DFT results

With PBEsol, we obtain for TbRu₂B₂ (I4/mmm) (-1% uniaxial strain along [110]) a mean transverse normal strain of 0.097 %.
Calculations on Ni₂In₃ (P-3m1) (+0.8% uniaxial strain along [11-20]) with r2SCAN yield a mean transverse normal strain of -0.232 %.
With r2SCAN, we obtain for TaCoGe (P4/nmm) (+1.5% uniaxial strain along [001]) a mean transverse normal strain of -0.497 %.
Calculations on AlB₄N₅ (I-4m2) (+2% uniaxial strain along [110]) with r2SCAN yield a mean transverse normal strain of -0.426 %.
Calculations on CoPdNi₄ (P3m1) (+2.4% uniaxial strain along [11-20]) with r2SCAN yield a mean transverse normal strain of -0.760 %.
With rev-vdW-DF2, we obtain for 3R-WS2 (R3m) (+2.4% uniaxial strain along [1-100]) a mean transverse normal strain of -0.529 %.
With r2SCAN, we obtain for hexagonal La₂O₃ (P-3m1) (+0.75% uniaxial strain along [1-100]) a mean transverse normal strain of -0.315 %.
Calculations on RuAl₂ (I4/mmm) (+1.5% uniaxial strain along [001]) with r2SCAN yield a mean transverse normal strain of -0.406 %.
Calculations on In₄P₃As (P3m1) (+1.6% uniaxial strain along [0001]) with HSE06 yield a mean transverse normal strain of -0.334 %.
With HSE06, we obtain for K₃NaMoWO₈ (P3m1) (+0.5% uniaxial strain along [11-20]) a mean transverse normal strain of -0.110 %.
With r2SCAN, we obtain for rutile-type IrO₂ (-1.5% uniaxial strain along [001]) a mean transverse normal strain of 0.533 %.
With r2SCAN, we obtain for Cu₅Si (P-62m) (-3% uniaxial strain along [11-20]) a mean transverse normal strain of 1.322 %.
With r2SCAN+D3(BJ), we obtain for In₃Te₄ (R-3m) (+0.75% uniaxial strain along [1-100]) a mean transverse normal strain of -0.249 %.
With r2SCAN, we obtain for Ta₂MoN₃ (R32) (+1% uniaxial strain along [0001]) a mean transverse normal strain of -0.236 %.
With r2SCAN, we obtain for NaBaSF (P4/nmm) (+1.2% uniaxial strain along [001]) a mean transverse normal strain of -0.348 %.
Calculations on Pb2CdSnSe4 (R3m) (+0.8% uniaxial strain along [0001]) with HSE06 yield a mean transverse normal strain of -0.254 %.
Calculations on ScAl₂N₃ (P-6m2) (+0.75% uniaxial strain along [1-100]) with HSE06 yield a mean transverse normal strain of -0.264 %.
With r2SCAN, we obtain for Ni3In (P63/mmc) (-1.6% uniaxial strain along [1-100]) a mean transverse normal strain of 0.533 %.
Calculations on CuPN₂ (I-42d) (+1.5% uniaxial strain along [110]) with r2SCAN yield a mean transverse normal strain of -0.393 %.
With r2SCAN, we obtain for C11b MoGe₂ (-1.6% uniaxial strain along [001]) a mean transverse normal strain of 0.304 %.
Calculations on RbLiZnF₆ (P312) (+1.5% uniaxial strain along [0001]) with r2SCAN yield a mean transverse normal strain of -0.419 %.
Calculations on CdIn₂SnO₆ (R3) (+1.5% uniaxial strain along [1-100]) with r2SCAN yield a mean transverse normal strain of -0.537 %.
Calculations on 4H-Ge (P6₃/mmc) (-0.8% uniaxial strain along [11-20]) with HSE06 yield a mean transverse normal strain of 0.139 %.
Calculations on CaCuO2 (P4/mmm) (+1.5% uniaxial strain along [110]) with r2SCAN yield a mean transverse normal strain of -0.302 %.
With r2SCAN, we obtain for SrIrCuZn (R3m) (-1% uniaxial strain along [1-100]) a mean transverse normal strain of 0.278 %.
Calculations on SrCdBiF (P4/nmm) (+2% uniaxial strain along [110]) with HSE06 yield a mean transverse normal strain of -0.722 %.
With r2SCAN+D3(BJ), we obtain for In₃GaSe₄ (R3m) (-1.6% uniaxial strain along [11-20]) a mean transverse normal strain of 0.413 %.
With r2SCAN, we obtain for Mg₂Zn₃Te₅ (I-4m2) (+0.75% uniaxial strain along [110]) a mean transverse normal strain of -0.277 %.
With r2SCAN, we obtain for ScTaO4 (I-4m2) (-0.75% uniaxial strain along [001]) a mean transverse normal strain of 0.187 %.
With PBEsol, we obtain for SnTiGe₂Te₂ (P4mm) (+1.2% uniaxial strain along [001]) a mean transverse normal strain of -0.362 %.
With r2SCAN, we obtain for trirutile ZnTa₂O₆ (+1.5% uniaxial strain along [001]) a mean transverse normal strain of -0.526 %.
Calculations on RhCu₂In (P4/mmm) (+2.4% uniaxial strain along [001]) with r2SCAN yield a mean transverse normal strain of -0.713 %.